DFT results

PtPd2V (P4/mmm, no. 123), -2.4% equibiaxial strain in (100), other strain components zero by PBEsol+DMFT => computed energy gap 0.00 eV
rhombohedral dibismuth triselenide, -1.2% uniaxial strain parallel to [11-20] by rVV10 => lowest ω_opt(Γ) (< 0 if imaginary) 39.48 cm^-1
TiCdLiNaO4 (I-4, no. 82), +1.5% (001) biaxial strain by DFT (PBEsol) => lowest ω_opt(Γ) (< 0 if imaginary) 133.1 cm^-1, average electronic part of the relative permittivity 3.648, n∞ (orientational average) 1.910, birefringence n∥ − n⊥ relative to the optic axis 0.050
Al3MgBa (I-4m2, no. 119) by optB88-vdW => lowest ω_opt(Γ) (< 0 if imaginary) 106.4 cm^-1
Zn3RhSc2 (R-3m, no. 166) by DFT (r2SCAN) => phonon-limited basal-plane resistivity at 300 K 36.34 μΩ cm, ρc (phonon-limited, 300 K) 46.63 μΩ cm, electron-phonon coupling parameter 0.694, electronic MFP λe (T = 300 K) 2.891 nm
ReNi5 (Cmmm) by AM05 => D(E) averaged from about 0.2 eV below to about 0.2 eV above EF 1.023 states/eV per atom
Pb3Mg2S5 (R-3m, no. 166), -1% uniaxial strain parallel to [1-100] by DFT (r2SCAN) => lattice parameter along the a axis 3.953 Å, lattice parameter c 50.34 Å, volumetric mass density 6.035 g/cc, average nearest-neighbor distance 2.797 Å, shortest center-to-vertex distance in the S coordination polyhedron 2.659 Å, maximum first-shell bond length around sulfur 2.969 Å
Ag3Cu2La (P6/mmm, no. 191), keeping the LaPt2Ag3 lattice by HSE03+SOC => D(E) averaged from about 0.2 eV below to about 0.2 eV above EF 0.474 states/eV per atom
AuKC2 (P4/mmm, no. 123) by TM => formation enthalpy 0.26 eV per atom
YCo2SiAs (I4mm) by hybrid DFT (HSE06) => magnetic moment per atom 0.34 Bohr magnetons per atom
IrBaGe2 (R-3m, no. 166) by PBEsol+SOC => D(E) averaged from about 0.2 eV below to about 0.2 eV above EF 0.612 states/eV per atom
AlAuSe2 (P4_2/m, no. 84) by DFT-LDA => effective mass of electrons 0.39 m₀
CoInF6 (R-3, no. 148) by PBEsol+DMFT => largest persistent d-electron local moment in the paramagnet 3.815 μ_B, largest instantaneous d-shell moment m_inst 3.837 μ_B
NbAu3Se2Te2 (Cmm2, no. 35) by PET-OMAD-S (machine-learned potential) => cell volume per atom 28.8 Å³ per atom
wolframite-type nickel(II) molybdate, -2% (010) biaxial strain by DFT (PBEsol) (remark: not the ground state) => cell volume per atom 10.0 Å³ per atom
diindium pentatelluride (In2Te5) (I4/m, no. 87), -4.5% (001) biaxial strain by DFT (PBEsol) (remark: without LO-TO splitting) => ω_max(Γ) 191 cm^-1